Calculations on the neutral La_Al defect in hexagonal lanthanum aluminum iodide (La2Al2I) (#194) (supercell of 30 atoms) with DFT (r2SCAN) yield a density of states within about 0.4 eV of the Fermi energy of 0.449 states/eV per atom.
With DFT-PBE, we obtain for CsCl-type KCl (110) (thickness t = 13.6 Å) an average nearest-neighbour interatomic distance of 3.285 angstrom, an extent of the slab's atomic coordinates along the surface normal of 10.86 angstrom and a shortest interatomic contact of 3.255 angstrom.
With DFT (r2SCAN), we obtain for tetragonal KHF2 (100) (thickness t = 5.5 Å) a valence band maximum below the vacuum level of 8.89 eV.
With rev-vdW-DF2, we obtain for AlB2-type TiB2 (P6/mmm) a density of states within about 0.4 eV of the Fermi energy of 0.131 states/eV per atom.
With DFT (r2SCAN), we obtain for rhombohedral Ti3NbCN3 (#160) a calculated band-gap energy of 0.00 eV.
With RPBE, we obtain for the neutral V_Si defect in tetragonal yttrium nickel silicide (YNi2Si2) (#139) (supercell of 25 atoms) a density of states within about 0.4 eV of the Fermi energy of 0.644 states/eV per atom.
Calculations on a (10-10) film of Ni (about 9 Å thick, with Cu for the outermost Ni) with revPBE yield a magnetization M of 0.46 μ_B/atom.
Calculations on orthorhombic Ga3P2As (010) (#44) (thickness t = 17.8 Å) with RPBE yield a CBM depth below vacuum of 3.96 eV.